Simulation summary

When a Zn atom (bonded to 4 O; 3.58 Å from the defect) at an O vacancy holding one H (charge -1; as H on metal; the missing O was bonded to 1 Ga and 2 Zn; nearest metals Zn at 1.9 Å, Ga at 2.0 Å, Zn at 2.1 Å, Ga at 2.6 Å and Zn at 2.9 Å) in InGaZnO4 with an amorphous structure is calculated with r2SCAN (remark: such values missed their lab check; a learned potential made the glass; metals trap two of the electrons, and in HSE06 such forms are almost never as stable as charge +1; includes a lasting rearrangement of the glass), the QCC C_Q for Zn-67 is -18.9 MHz and the electric field gradient asymmetry parameter is 0.85.

We ran r2SCAN on a Zn atom (bonded to 4 O; 2.88 Å from the defect) at interstitial H (charge -1; as a hydroxyl; nearest metals Zn at 2.5 Å, In at 2.6 Å, Zn at 2.6 Å, Zn at 2.9 Å and Zn at 3.0 Å) in amorphous In-Ga-Zn-O (In:Ga:Zn = 1:1:2) (remark: such values missed their lab check; a learned potential made the glass; it may ionize in a larger cell; metals trap two of the electrons, and in HSE06 such forms are almost never as stable as charge +1; includes a lasting rearrangement of the glass) and found that its QCC C_Q for Zn-67 is -14.6 MHz and its electric field gradient asymmetry parameter is 0.66.